Computed values

reaction Ru(MeCp)* + H* → Ru* + MeCpH* on Ru(0001), MeCpH: 1-methylcyclopentadiene
functional: r²SCAN+rVV10//rev-vdW-DF2
remark: the same calculation in rev-vdW-DF2 missed its lab check; the path may rise further; only an estimate, as no saddle converged
activation barrier from the separately adsorbed reactants: 1.40 eV

amorphous InGaZnO_x (In/Ga/Zn molar ratio 4/2/3), Zn atom (bonded to 4 O; to 5 O without the defect; 2.50 Å from the defect) at interstitial H (charge +1; as a hydroxyl; nearest metals Ga at 2.4 Å, Zn at 2.5 Å, In at 2.5 Å, Zn at 2.7 Å and In at 2.7 Å)
functional: r²SCAN
remark: not checked against measurements; a learned potential made the glass; without the cell's charged background, about 0.2 eV higher per unit of positive charge; with the core hole its sign may differ
initial-state Zn 1s binding-energy shift (relative to its element's mean in the defect-free film): 0.04 eV
initial-state Zn 1s binding-energy shift (relative to the same atom without the defect): 0.26 eV

(001)-oriented polar orthorhombic Hf$_{0.5}$Zr$_{0.5}$O$_2$ (space group Pca2_1) between short-circuited (110)-oriented molybdenum electrodes, 8 cation planes thick, ordered alloy, bcc Mo strained to fit the film, abrupt single-domain model, polarization counted from cubic fluorite, with Ti in place of all the outermost cations at its top interface, at the bottom electrode
functional: LDA on r²SCAN+rVV10 geometries
remark: the same calculation in r2SCAN+rVV10 missed its lab check; includes any change in the interface's bonding
change in the electron barrier on polarization switching (pointing away from the electrode minus toward it): 0.24 eV

gaseous GeI⁻, triplet, anion of: iodogermylidyne radical
functional: ωB97X-D3(BJ)
Ge-I distance: 2.676 Å

clean anatase TiO$_2$(101) surface, ordered monolayer of the thiol C11H24S (R-SH → RS* + H*, R = undecyl, H* on a surface anion), molecular coverage 3.45 nm⁻², 2 per periodic cell
functional: BEEF-vdW on rev-vdW-DF2 geometries
remark: not checked against measurements; protons moved, so the layer isn't quite the equation's product
reaction energy per molecule (from the uncoated surface and the gas, negative if favourable): -1.16 eV

ruthenium aluminide (space group No. 221), free-standing 0.75 nm thick (100) film, thickness 5 atomic layers, two Al-terminated surfaces, plus an ordered top-side Cl adlayer, areal density 5.6 at./nm²
functional: r²SCAN
relaxed interlayer spacing (layers 1 and 2 from the top): 1.358 Å
relaxed interlayer spacing (layers 2 and 3 from the top): 1.518 Å
relaxed interlayer spacing (layers 3 and 4 from the top): 1.576 Å

reaction RhCl* + H* → Rh* + HCl* on Si-terminated MnP-type RhSi(011) (axes b < a < c)
functional: optB88-vdW//rev-vdW-DF2
remark: the same calculation in rev-vdW-DF2 missed its lab check
activation barrier from the separately adsorbed reactants: 1.43 eV

bare m-HfO$_2$(-111) surface, O atom (bonded to H and C, and to Hf of the surface; donating an H bond to O) of intact adsorbed MeOH, coverage 0.76 × 10¹⁴ cm⁻²
functional: PBEsol ΔSCF on r²SCAN+rVV10 geometries
remark: not checked against measurements
core-level O 1s binding-energy shift (relative to O bonded to H and C in gaseous MeOH): -1.24 eV

cleavage of the Co(CO)$_2$–F bond in gas-phase CoF(CO)$_2$
functional: r²SCAN-D4//ωB97X-D3(BJ)
remark: not checked against measurements; the double hybrid and the other functionals disagree
bond dissociation energy at 0 K: 4.71 eV

p(2×2) asymmetric-dimer model of clean Si(100), recoil ejection of Si from the surface, kick along the outward normal to the Si atom, which has 4 Si-Si bonds to the surface and lies 1.46 Å below the highest atom, 1.18 nm² cell at 0 K
functional: r²SCAN
remark: this method missed its lab check on differences between elements' cohesive energies
frozen-atom removal energy (to take neutral Si far away with every atom frozen): 8.08 eV

gas-phase dissociative electron attachment e⁻ + StBu → tBu + S⁻, parent molecule: tert-butanethiyl radical
functional: B2GP-PLYP-D3(BJ)//ωB97X-D3(BJ)
remark: not checked against measurements
thermochemical threshold energy at 0 K: 0.87 eV

cobalt disilicide (space group No. 225), vacancy-mediated migration of Ru, replacing cobalt, with a cobalt-site vacancy as its partner
functional: optB86b-vdW on r²SCAN geometries
remark: the same calculation in r2SCAN missed its lab check; an upper bound
activation energy of diffusion at a fixed vacancy concentration: 2.02 eV

BBB* → B2* + B* on Al/Rh-terminated RhAl(110)
functional: r²SCAN+rVV10//rev-vdW-DF2
remark: not checked against measurements
reaction energy (each species adsorbed separately): 0.49 eV

Rh (space group Fm-3m), Sc on Rh's site at the 1/2⟨110⟩ 60° dislocation, Burgers vector 1/2⟨110⟩, line along ⟨110⟩, glide plane (111), one defect per 8.0 Å of line
functional: RPBE on PBEsol geometries
remark: the same calculation in r2SCAN missed its lab check in other metals
binding energy to the dislocation (positive if they attract): 0.60 eV

cubic diamond (carbon), V$_\text{C}$, spin magnetic moments of 1 and 0 μB in charge states +1 and 0, respectively
functional: r²SCAN
remark: the spin is unsure; may be a broken-symmetry spin state; this method missed its lab check
transition level above valence band (+1/0): 0.38 eV
transition level below conduction band (+1/0): 3.97 eV

gaseous RuMe3⁻, anion of: trimethylruthenium
functional: ωB97M-V//ωB97X-D3(BJ)
ground-state spin multiplicity: 1

pseudomorphic W on V(100), 2 monolayers
functional: r²SCAN+rVV10
remark: the slab's magnetism may be an artefact
work function: 4.29 eV
shortest distance from the first layer to substrate V: 2.62 Å
Bader charge per atom of the first layer: -0.36 e
magnitude of the top layer's Hirshfeld spin moment per atom: 0.36 μB
top layer's d-band centre relative to the Fermi level: 0.17 eV

gaseous WO(OH)(OtBu), name: (tert-butoxo)(hydroxo)oxotungsten
functional: ωB97M-V//ωB97X-D3(BJ)
remark: not checked against measurements
adiabatic electron affinity: 0.63 eV

surface-bound CH$_3$CCH on silicon-terminated NbSi$_2$(10-12)
functional: r²SCAN+rVV10//rev-vdW-DF2
remark: the same calculation in rev-vdW-DF2 missed its lab check on binding energies
harmonic free energy of adsorption at 10 Pa (200 °C): -1.47 eV
harmonic free energy of adsorption at 10 Pa (300 °C): -1.20 eV
harmonic free energy of adsorption at 10 Pa (400 °C): -0.93 eV

GeAsSe (space group No. 52), Si$_\text{i}$, chemical potentials referenced to the elemental phases
functional: HSE06
remark: a lower state may be missing; the guest may have taken a host atom's site; not checked against measurements
formation energy with Fermi level in mid gap: 2.22 eV
most stable charge with Fermi level in mid gap: 0.00 e
formation energy with Fermi level at valence band top (charge 0): 2.22 eV

initially bare Mo(110), after adsorbing 28.6 F per nm², reaction 1/2 F2(g) → F(surface), 0.84 nm² cell
functional: RPBE//r²SCAN+rVV10
remark: r2SCAN+rVV10 missed its lab check; a rebuilt layer, which a real surface needn't reach
mean reaction energy (from zero up to this coverage): -3.07 eV
mean reaction energy (from 21.5 per nm² up to this coverage): -2.59 eV

the gas-phase reaction Ru(C6H6)(chd) → Ru(C6H6) + chd, chd: 1,3-cyclohexadiene
functional: ωB97M-V//PBE0-D3(BJ)
remark: not checked against measurements; unsure, as CCSD(T) disagrees
bond dissociation enthalpy at 298 K: 329.9 kJ/mol
Gibbs energy of reaction at 298 K and 1 bar: 271 kJ/mol
Gibbs energy of reaction at 500 K and 1 bar: 230 kJ/mol
Gibbs energy of reaction at 700 K and 1 bar: 189 kJ/mol

CH$_3$CHCH$_2$/δ-Ni$_2$Si(100) (Ni-terminated, axes b < a < c)
functional: optB88-vdW//rev-vdW-DF2
remark: the same calculation in rev-vdW-DF2 missed its lab check on binding energies
harmonic free energy of adsorption at 10 Pa (200 °C): -0.09 eV
harmonic free energy of adsorption at 10 Pa (300 °C): 0.16 eV
harmonic free energy of adsorption at 10 Pa (400 °C): 0.42 eV

electron-attachment-induced cleavage of vapor-phase ICN into neutral CN and the atomic iodine anion, parent molecule: cyanogen iodide
functional: B2GP-PLYP-D3(BJ)//ωB97X-D3(BJ)
remark: not checked against measurements
thermochemical threshold energy at 0 K: 0.53 eV

molybdenum tetraphosphide (space group No. 15)
functional: optB88-vdW//rev-vdW-DF2
remark: not checked against measurements
energy of formation (from solid Mo and black phosphorus): -0.34 eV/atom

aqueous [Cu(N2H4)(H2O)2]⁺, T-shaped, singlet, ligand bound by 1 amine N; ligand, in any protonation state: hydrazine
functional: ωB97M-V/SMD//B3LYP-D4 with no outer waters
intrinsic atomic orbital charge on Cu: 0.73 e
intrinsic atomic orbital charge on the N2H4 ligand: 0.21 e
mean intrinsic atomic orbital charge per water ligand: 0.03 e
intrinsic atomic orbital charge on the most positive H: 0.445 e

gas-phase reaction AlH2(SMe) → AlH + MeSH
functional: ωB97M(2)//PBE0-D3(BJ)
remark: not checked against measurements
reaction enthalpy at 298 K: 219.3 kJ/mol

α-aluminium oxide (space group No. 167), V$_\text{O}$, charge -1, spin 1/2, about C1 symmetry, nucleus: Al with 5 O at 1.89 to 2.04 Å, with the most spin
functional: HSE06
remark: this charge is never the stable one; the isotropic part lacks core polarization
principal ²⁷Al hyperfine value (smallest in size): 707 MHz
principal ²⁷Al hyperfine value (middle in size): 708 MHz
principal ²⁷Al hyperfine value (largest in size): 773 MHz

3C-silicon carbide (space group No. 216), H$_\text{i}$–O$_\text{C}$, ground-state configuration in each charge state
functional: HSE06
remark: the pair may not be bound; not checked against measurements
transition level above the valence band top at a hydrostatic volume change of -1.5% (+3/+1): 0.447 eV
transition level above the valence band top at a hydrostatic volume change of +1.5% (+3/+1): 0.396 eV
transition level above the valence band top at -2% biaxial strain in the (001) plane in the most favourable orientation (+3/+1): 0.271 eV
transition level above the valence band top at +2% biaxial strain in the (001) plane in the most favourable orientation (+3/+1): 0.190 eV
transition level above the valence band top at -1% strain under uniaxial stress along [110] in the most favourable orientation (+3/+1): 0.346 eV
transition level above the valence band top at +1% strain under uniaxial stress along [110] in the most favourable orientation (+3/+1): 0.359 eV

amorphous Ta2O5 with 4.7 OH per nm², reaction Mo(PhEt)2 → Mo(PhEt)* + PhEt (Mo(PhEt)2 = bis(ethylbenzene)molybdenum), 1.27 nm² cell, gas at 10 Pa
functional: transition-state theory on optB88-vdW//r²SCAN+rVV10
remark: r2SCAN+rVV10 missed its lab check on sticking probabilities; a lower path may exist; crowded by its periodic images; from a constrained structure, not a true saddle; one patch of a glass that a learned potential made; the slab has a lower form; with estimated vibrations
log10 of the net rate per site in s⁻¹, ignoring competing reactions (150 °C): -15.7
log10 of the net rate per site in s⁻¹, ignoring competing reactions (250 °C): -10.8
log10 of the net rate per site in s⁻¹, ignoring competing reactions (350 °C): -9.3
log10 of the net rate per site in s⁻¹, ignoring competing reactions (450 °C): -8.3

gaseous Ru(CO)2(N2), name: dicarbonyl(dinitrogen)ruthenium
functional: r²SCAN-D4//ωB97X-D3(BJ)
remark: not checked against measurements
vertical ionization energy: 7.52 eV
adiabatic ionization energy: 7.49 eV
vertical electron affinity: 1.46 eV
adiabatic electron affinity: 1.81 eV
anion vertical detachment energy: 1.97 eV

surface reaction CHCHC_ads → CHC_ads + CH_ads at the Co/Si-terminated (100) surface of CoSi
functional: RPBE//rev-vdW-DF2
activation barrier from the adsorbed reactant: 1.80 eV